{"formula": "hexagonal BN", "case": "complex of B on the N site and N on the B site, at the measured lattice, charge -1, spin 1/2, about C1 symmetry, nucleus: B with 3 N at 1.41 to 1.43 Å, 2.37 Å from the atom with the most spin", "xc": "r2SCAN on HSE06 geometries", "remark": "this charge is never the stable one; in a test radical the isotropic part was over 25% off the all-electron value", "isotropic ¹¹B hyperfine coupling a [MHz]": 4.98, "axial ¹¹B hyperfine coupling b (A∥ = a + 2b) [MHz]": 1.93}